First-principles data

Ba4Mg5Y (P4/mmm), (110) surface, 11.6 Å film by optPBE-vdW → density of states N(E) averaged over approximately E_F ± 0.2 eV 1.183 states/eV per atom
ordered Sc0.25Ga0.375Al0.375N (Pm), neutral Al antisite on the Ga site (site 1 of 3), 32-atom supercell, referenced to the pure elements by DFT-HSE06 (remark: doubtful: it includes the strain energy of another functional's geometry) → E_form -1.8 eV
Pd6Cu2Ge (P-62m), (10-10) surface, 6.3 Å film by r²SCAN+D3(BJ)+SOC → E_vac − E_F 4.8 eV
InGa5Te4S2 (Cm), free-standing 2D crystal, 1-layer-thick film by r²SCAN+D4 (remark: doubtful) → conduction band minimum below the vacuum level 3.7 eV
TaMoReSe6 (Cm), free-standing 2D crystal, 1-layer-thick film by BEEF-vdW → ΔH_f -0.6 eV/atom
KIrS2 (R3m), (11-20) surface plane, 9.2 Å thick layer by DFT-PBEsol → surface energy γ 1.0 J/m^2
cubic GaP, Ru on the Ga site, substitution level 1/27 by MS1 (remark: doubtful: it includes the strain energy of another functional's geometry) → substitution energy E_sub 1.9 eV
Rb2NbCl6 (Fm-3m), O on the Cl site, substitution level 1/24 by DFT-r2SCAN → substitution energy E_sub -1.8 eV
Al4B2N2As3P (P1) by DFT-HSE06 → ρ 3.870 g cm⁻³, average distance from each atom to its closest neighbor 1.869 Å, a-axis lattice constant 5.949 Å, lattice parameter b 6.042 Å, lattice parameter c 6.043 Å, mean P NN distance 2.050 Å
ZrCoGe (Pnma) by DFT-r2SCAN → a-axis lattice constant 6.543 Å, lattice parameter b 3.924 Å, lattice parameter c 7.172 Å, ρ 8.038 g cm⁻³, average distance from each atom to its closest neighbor 2.502 Å, shortest interatomic contact 2.388 Å
NpSe (Fm-3m), (110) surface, 8.0 Å film by MACE-MPA-0 (machine-learned potential) → surface energy γ 1.1 J/m^2
Rh2AgGa2 (P4/mbm), neutral Rh antisite on the Ag site, 30-atom supercell, referenced to the pure elements by r²SCAN+SOC (remark: doubtful: it includes the strain energy of another functional's geometry) → E_form 0.2 eV